First-principles data

Crystal & Space group & Case & Method & Result \\
\hline
Mo-Ru compound MoRu2 & P6_3/mmc & - & LDA & volume 13.7 Å³/atom \\
TiZrSnS6 & Cm & +0.8% biaxial strain in the (001) plane & optB88-vdW & computed band gap 0.53 eV \\
Ca2Ge4As3P & Pm & - & rVV10 & computed band gap 0.00 eV \\
MgCd4S5 & R3m & -3.6% biaxial strain in the (11-20) plane & PBE0 & computed smallest direct gap 2.985 eV; energy relative to the unstrained cell 18.26 meV/atom; mean in-plane stress, positive in tension -3.204 GPa \\
barium ruthenium iridium germanide (BaRuIrGe2) & F222 & - & HISS & density of states within about 0.4 eV of the Fermi level 0.279 states/eV per atom \\
Hf-Nb-Mo compound HfNbMo & Imma & - & OFR2 & density of states within about 0.2 eV of the Fermi level 1.032 states/eV per atom \\
V-Co compound VCo & P2/m & - & HSE06 & formation energy 0.14 eV/atom \\
NaZnP & P4/nmm & - & HSE06 & computed band gap 1.65 eV \\